{"formula": "Er2V3Cu9P7", "sg": "Pm", "xc": "DFT-PBE", "a-axis length [angstrom]": 9.487, "b [angstrom]": 3.696, "lattice parameter c [angstrom]": 9.493, "β angle of the conventional unit cell [deg]": 119.9}
{"formula": "WS2", "case": "two-dimensional crystal, under an in-plane biaxial strain of +1%", "xc": "DFT (r2SCAN)", "min. optical phonon freq. at Γ (imag. as negative) [1/cm]": 290.4}
{"formula": "SrGa2H2", "sg": "P-3m1", "xc": "PET-OMat-S (machine-learned potential)", "formation enthalpy [eV atom⁻¹]": -0.41}
{"formula": "TaCrCN", "sg": "P3m1", "xc": "SevenNet-0 (machine-learned potential)", "V/N [Å³/atom]": 10.3}
{"formula": "CoCu", "sg": "Pmm2", "case": "-0.75% equibiaxial strain in (001)", "xc": "MEAM (force field)", "V/N [Å³/atom]": 11.5}
{"formula": "SbGa2AlP4", "sg": "P-4m2", "xc": "r2SCAN+SOC", "Fermi-level density of states [states/eV per atom]": 0.404}
{"formula": "Al3AsSb2", "sg": "P-4m2", "xc": "PET-OMat-S (machine-learned potential)", "min. optical phonon freq. at Γ (imag. as negative) [1/cm]": 48.83}
{"formula": "Ba3SnTi2O9", "sg": "P4/mmm", "xc": "mBJ", "me* [mₑ]": 0.90}